| Crystal | System | Method | Remark | Result |
|---|---|---|---|---|
| amorphous HfO₂ on an amorphous In₃GaZn₂O₈ substrate | Zn atom (bonded to 4 O at 1.90 to 2.12 Å; 4.0 Å from the defect's centre; 2.1 Å into the amorphous In3GaZn2O8 from the interface) at an O vacancy with added 2 H (charge +4; 0.7 Å into the amorphous HfO2 from the interface) in a stack | PBEsol ΔSCF on HSE06 geometries | atoms' shifts narrowly missed their lab check; one small model of the interface; includes a wider rearrangement of the stack; the passivant doesn't stay bonded at the defect | core-level Zn 2p binding-energy shift (relative to the same atom without the defect) 0.70 eV; initial-state part of the Zn 2p shift (relative to the same atom without the defect) 0.67 eV; final-state (screening) part of the Zn 2p shift (relative to the same atom without the defect) 0.03 eV |
| initially bare Al(110), then modified (added Br: 17.8 per nm²) | recoil ejection of Br from the surface, kick along the outward normal to the Br atom, which has 1 Br-Al bond to the surface and is outermost, 0.90 nm² cell at 0 K, one trajectory after a recoil of 5.424 eV | r2SCAN molecular dynamics | - | angle of its flight from the normal (as the BrAl comes clear) 30 degrees; kinetic energy of its lateral motion (as the BrAl comes clear) 0.26 eV; kinetic energy of its rotation and vibration (as the BrAl comes clear) 0.57 eV; kinetic energy of the slab (as the BrAl comes clear) 1.13 eV; largest displacement in the slab (as the BrAl comes clear) 1.14 Å |
| reaction Rh(EtCp)(cod)* → Rh(cyclo[CCH2CH2CHCHCH2CH2CH])(EtCp)* + H* on Rh(211) precovered with 11.2 H per nm² | 1.78 nm² cell, cod: 1,5-cyclooctadiene | RPBE//rev-vdW-DF2 | the barrier may be too high, as the path starts above the reactants' lowest state | energy of the transition state relative to the gas-phase reactant 2.33 eV; energy of the transition state less that on the clean surface, both relative to the gas 1.42 eV |
| reaction Al(CH3CH(CH2)CH3)2Cl* → Al(CH3CH(CH2)CH3)Cl* + CH3CH(CH2)CH3* on Al-terminated D023-ZrAl3(110) | - | optB88-vdW//rev-vdW-DF2 | the same calculation in rev-vdW-DF2 missed its lab check; no saddle, as the path falls straight to the products; the top lies below the separated reactants or products | energy of the proposed path's top above the adsorbed reactant -0.06 eV; energy of the proposed path's top relative to the gas-phase reactant -1.74 eV |